{"compound": "CaYTa2O3N3", "space_group": "R3", "system": "(0001) surface", "method": "r2SCAN", "surface energy per unit area [J m-2]": 1.7}
{"compound": "La3InPo6", "space_group": "Cmc21", "system": "(131) surface", "method": "r2SCAN", "surface energy per unit area [J m-2]": 0.4}